Cd5S2Se3 (R3m)
functional: TM
energy of formation: -0.55 eV per atom

intermetallic Sc3AgGa5 (P-62m, no. 189)
functional: DFT (r2SCAN)
density: 6.132 g/cm³
mean distance to the nearest neighbour: 2.662 Å
lattice constant a: 6.675 Å
lattice constant c: 4.151 Å
mean distance from the Ag site to its 9 nearest neighbours: 2.735 Å

Ag5In (P2/m)
functional: DFT (r2SCAN)
volume: 18.0 Å³ per atom

BaGe2Br6 (C2/m)
functional: rVV10
lowest optical phonon at the zone centre (negative if imaginary): -40.38 cm⁻¹

RbNaGa2Si2 (P4mm), on the lattice of RbNaAl2Si2
functional: HSE12s
calculated band gap: 0.00 eV

intermetallic Ba2Sr2Pd (P4/mmm, no. 123)
functional: DFT (PBEsol)
volume: 45.8 Å³ per atom

SnCu (Cmcm)
functional: vdW-DF-cx
energy of formation: -0.02 eV per atom

Ca2La4In2SO (I4/mmm, no. 139)
functional: MACE-MPA-0 (machine-learned potential)
elastic Debye temperature: 242.6 K

lanthanum nickel phosphide LaNi2P2 (I4/mmm, no. 139), ε_biax = +1% in the (001) plane
functional: hybrid DFT (HSE06)
density of states within about 0.2 eV of the Fermi level: 0.285 states/eV per atom

LaBiO4 (C2/c)
functional: DFT (PBEsol)
shear modulus (Hill average): 52.85 GPa
Young's modulus (Hill average): 138.1 GPa
Poisson's ratio (Hill average): 0.307
longitudinal speed of sound in a polycrystal: 4.939 km/s
transverse speed of sound in a polycrystal: 2.606 km/s

intermetallic W2RuNi (I4/mmm, no. 139)
functional: hybrid DFT (HSE06)
volume: 13.8 Å³ per atom

WZr3Se4Te4 (P3m1, no. 156), using the WMo3Se4Te4 cell parameters
functional: r2SCAN+rVV10
calculated band gap: 0.00 eV

ordered In0.75Ga0.25P0.75As0.25 (Pm, no. 6), P = 6 GPa
functional: PET-MAD-S 1.6 (machine-learned potential)
volume: 23.0 Å³ per atom

intermetallic Mn5Ga (Cmmm, no. 65)
functional: DFT (PBEsol)
lowest optical phonon at the zone centre (negative if imaginary): 181.1 cm⁻¹

lutetium niobium oxide LuNbO4 (P4/nbm, no. 125)
functional: r2SCAN+D3(BJ)
mean electron mass: 3.23 electron masses

TiO (P-62m), +4.5% biaxial strain in the (0001) plane
functional: rSCAN
density of states within about 0.2 eV of the Fermi level: 0.138 states/eV per atom
energy relative to the unstrained cell: 55.30 meV/atom
mean in-plane stress, positive in tension: 18.77 GPa

TaCu3 (P63/mmc)
functional: DFT (r2SCAN)
density of states within about 0.2 eV of the Fermi level: 0.771 states/eV per atom

intermetallic MgScRh (I4mm, no. 107)
functional: DFT (r2SCAN)
energy of formation: -0.63 eV per atom

ZrZnAg2 (I-4m2)
functional: r2SCAN-L
density of states within about 0.2 eV of the Fermi level: 0.419 states/eV per atom
mean Fermi velocity: 4.555 10⁵ m/s

Ca3Sb2S4Te2 (R-3m), +1.5% biaxial strain in the (0001) plane
functional: MACE-MPA-0+D3(BJ) (machine-learned potential)
energy relative to the unstrained cell: 3.141 meV/atom
mean in-plane stress, positive in tension: 1.274 GPa

ordered FrBa0.5Sr0.5F3 (Fm-3m, no. 225), +2% equibiaxial strain in (111), other strain components zero
functional: PET-MAD-S 1.6 (machine-learned potential)
lowest optical phonon at the zone centre (negative if imaginary): -34.31 cm⁻¹

titanium vanadium oxide TiV2O4 (Imma, no. 74)
functional: DFT (PBEsol)
volume: 10.5 Å³ per atom

InAl2P2Sb (Imm2)
functional: N12
calculated band gap: 0.59 eV

Ti2CAs (P63/mmc)
functional: DFT (r2SCAN)
volume: 13.3 Å³ per atom